First-principles data

With HSE06, we obtain for Ga5PBi2Sb2 in R3m (remark: doubtful: it includes the strain energy of another functional's geometry) an enthalpy of formation of -0.1 eV per atom.
Calculations on rhombohedral Mg₂Cd₃S₄Te in #160 with PET-MAD-S 1.6 (machine-learned potential) yield an enthalpy of formation of -1.0 eV per atom.